DFT results

Formula, Symmetry, Functional, Remark, Mixing energy relative to Sr2MgMoO6 and Pb2MgMoO6 in the I4/m structure [meV atom⁻¹]
SrPbMgMoO6, No. 82, PBEsol, doubtful: the cell and its end members may not have kept one structure, -1.672